Calculated properties

Calculations on thermal ALD growth of Mo on the Mo(110) surface by alternating (C5H5)2MoH2 and CH₃OH pulses (doses: 10 Pa for 2 s then 100 Pa for 10 s, with 5 s purges) with a mean-field microkinetic model on rev-vdW-DF2 (worse than guessing on published processes) (remark: this model missed its lab check; the model has no sink for the precursor's carbon, so any that stays limits growth; no growth of Mo, with solid C favoured; that may be false, as this functional puts deposition too far uphill) yield a net growth per cycle (GPC) of Mo at 100 °C of 0.00 atoms/nm², a net growth per cycle (GPC) of Mo at 200 °C of 0.00 atoms/nm², a net growth per cycle (GPC) of Mo at 300 °C of 0.00 atoms/nm² and a net growth per cycle (GPC) of Mo at 400 °C of 0.00 atoms/nm².